Computed values

- CaLa2ScSe4 [P2/m]: r²SCAN+rVV10 Sc–Se nearest-neighbor distance 2.79 Å, Ca–Se nearest-neighbor distance 2.88 Å, La–Se nearest-neighbor distance 3.00 Å
- Sr$_4$SbBr$_5$ [Immm, #71]: r²SCAN+rVV10 Sr–Br nearest-neighbor distance 3.07 Å, Sr–Sb nearest-neighbor distance 3.19 Å
- AgBiGe2S6 [C2/c]: r²SCAN Ge–S nearest-neighbor distance 2.21 Å, Ag–S nearest-neighbor distance 2.50 Å, Bi–S nearest-neighbor distance 2.77 Å
- AcAg$_2$F$_6$ (actinium silver fluoride) [C2/m, #12]: r²SCAN Ag–F nearest-neighbor distance 2.14 Å, Ac–F nearest-neighbor distance 2.59 Å
- Rb2NiAs2 [Cmcm]: r²SCAN+rVV10 Ni–As nearest-neighbor distance 2.34 Å, Rb–Ni nearest-neighbor distance 3.28 Å, Rb–As nearest-neighbor distance 3.48 Å
- FeNi2 [C2/m]: r²SCAN Fe–Ni nearest-neighbor distance 2.44 Å, minimum Ni–Ni interatomic distance 2.49 Å
- Sc$_3$Zn$_2$Al$_2$ intermetallic [C2/m, #12]: r²SCAN minimum Zn–Zn interatomic distance 2.40 Å, Sc–Zn nearest-neighbor distance 2.73 Å, Zn–Al nearest-neighbor distance 2.74 Å
- YSc$_2$In$_9$ intermetallic [P4/mmm, #123]: r²SCAN minimum In–In interatomic distance 3.17 Å, Sc–In nearest-neighbor distance 3.17 Å, Y–In nearest-neighbor distance 3.21 Å
- Cs$_3$SrMn$_2$Cl$_9$ (cesium strontium manganese chloride) [P$\bar{3}$m1, #164]: r²SCAN+U+rVV10 Mn–Cl nearest-neighbor distance 2.52 Å, Sr–Cl nearest-neighbor distance 2.80 Å, Cs–Cl nearest-neighbor distance 3.68 Å
- CrCo3Ni2 [C2/m]: r²SCAN minimum Co–Co interatomic distance 2.41 Å, minimum Ni–Ni interatomic distance 2.44 Å, Cr–Ni nearest-neighbor distance 2.45 Å
- Sr$_2$Se$_3$ (strontium selenide) [C2/c, #15]: r²SCAN+rVV10 minimum Se–Se interatomic distance 2.46 Å, Sr–Se nearest-neighbor distance 3.03 Å
- Rb2Sc3F11 [P21/m]: r²SCAN Sc–F nearest-neighbor distance 1.97 Å, Rb–F nearest-neighbor distance 2.83 Å
- RbTlF$_4$ (rubidium thallium fluoride) [Pbcm, #57]: r²SCAN Tl–F nearest-neighbor distance 2.06 Å, Rb–F nearest-neighbor distance 2.81 Å
- Ba$_2$Ca$_2$Rh intermetallic [C2/m, #12]: r²SCAN+rVV10 Ca–Rh nearest-neighbor distance 2.80 Å, Ba–Rh nearest-neighbor distance 2.87 Å
- MgCuP$_4$O$_{12}$ [C2/c, #15]: r²SCAN+U P–O nearest-neighbor distance 1.47 Å, Cu–O nearest-neighbor distance 1.93 Å, Mg–O nearest-neighbor distance 2.00 Å
- Mg$_2$Ba$_2$As$_2$O [P6$_3$/mmc, #194]: r²SCAN+rVV10 Mg–O nearest-neighbor distance 2.00 Å, Ba–O nearest-neighbor distance 2.62 Å, Mg–As nearest-neighbor distance 2.71 Å, Ba–As nearest-neighbor distance 3.38 Å
- Ti$_8$MnGa$_2$ intermetallic [Immm, #71]: r²SCAN Ti–Mn nearest-neighbor distance 2.34 Å, Ti–Ga nearest-neighbor distance 2.78 Å, minimum Ti–Ti interatomic distance 2.79 Å
- RbCsSiTe$_2$S [C2/m, #12]: r²SCAN+rVV10 Si–S nearest-neighbor distance 2.20 Å, Si–Te nearest-neighbor distance 2.46 Å, Rb–Te nearest-neighbor distance 3.66 Å, Cs–S nearest-neighbor distance 3.69 Å
- PtCs$_2$I$_2$Cl$_4$ [I4/mmm, #139]: r²SCAN+rVV10 Pt–Cl nearest-neighbor distance 2.32 Å, minimum I–I interatomic distance 2.92 Å, Cs–Cl nearest-neighbor distance 3.65 Å
- LaMg$_{10}$Pd$_2$ intermetallic [Fmmm, #69]: r²SCAN Mg–Pd nearest-neighbor distance 2.77 Å, minimum Mg–Mg interatomic distance 2.84 Å, La–Mg nearest-neighbor distance 3.43 Å
- Hf$_2$CuZn$_{16}$ intermetallic [R3m, #160]: r²SCAN minimum Zn–Zn interatomic distance 2.45 Å, Cu–Zn nearest-neighbor distance 2.56 Å, Hf–Cu nearest-neighbor distance 2.93 Å, Hf–Zn nearest-neighbor distance 2.97 Å
- cubic rubidium lead trichloride: r²SCAN+rVV10 Pb–Cl nearest-neighbor distance 2.81 Å, Rb–Cl nearest-neighbor distance 3.97 Å
- NiCu$_4$Zn$_{15}$ intermetallic [P4/mmm, #123]: r²SCAN Ni–Zn nearest-neighbor distance 2.60 Å, minimum Zn–Zn interatomic distance 2.60 Å, Cu–Zn nearest-neighbor distance 2.64 Å
- Sr4ZnAl [P4/mmm]: r²SCAN Sr–Zn nearest-neighbor distance 3.37 Å, Sr–Al nearest-neighbor distance 3.41 Å